Computed values

1. Ba3Hg4Te in R-3m: DFT (PBEsol) resistivity at 300 K 107.4 μΩ cm
2. Zn₄KP₃ in R3̄m, No. 166: r2SCAN meta-GGA density 4.11 g/cm³, energy above competing phases -7 meV/atom
3. LuPtSi in I41md: r2SCAN with spin-orbit coupling mean spin splitting at the Fermi level in r2SCAN 171 meV
4. Al₃Be₄B₄ in I4/mmm, No. 139: r2SCAN meta-GGA energy of formation 0.01 eV per atom
5. AlZrPt₂ in P6₃/mmc, No. 194: r2SCAN meta-GGA width of the hyperbolic range of photon energy 0.12 eV, chroma C* 11, lightness L* 69, redness a* 0.00, yellowness b* -11, least plasma energy over polarisations 3.14 eV
6. SeIBr in Cm: r2SCAN+rVV10 net moment 0.00 μB per atom
7. Sn₂SiS₄ in P2/c, No. 13: r2SCAN+rVV10 energy of formation -0.56 eV per atom
8. calcite-type ScBO3 in R-3c: r2SCAN+rVV10 (remark: without LO-TO splitting) top optical phonon 1238 cm⁻¹
9. Ga₃PTe₃ in C222₁, No. 20: r2SCAN meta-GGA computed least direct gap 0.82 eV
10. ZrHfN₂ in R3̄m, No. 166: DFT (PBEsol) density 10.65 g/cm³, states at Fermi level 0.31 per eV per atom
11. stibioclaudetite (SbAsO₃): r2SCAN+D4 net moment 0.00 μB per atom
12. TcTi₄ in Pmmn, No. 59: r2SCAN meta-GGA volume 16.4 Å³ per atom
13. CaN₈ in I4/mmm, No. 139: r2SCAN meta-GGA net moment 0.00 μB per atom
14. MgNaAs in P6₃mc, No. 186: r2SCAN, of the electrons alone, at long wavelengths birefringence 0.101, refractive index 2.786
15. defect chalcopyrite cadmium gallium selenide: r2SCAN+rVV10 with independent particles and r2SCAN+rVV10's gap, where absorption reaches 1 per μm photon energy at which absorption reaches 1 per μm 2.01 eV
16. Pt3Ga5Si in P3m1: r2SCAN meta-GGA width of the hyperbolic range of photon energy 0.00 eV, chroma C* 29, lightness L* 84, redness a* 4, yellowness b* 29, least plasma energy over polarisations 5.81 eV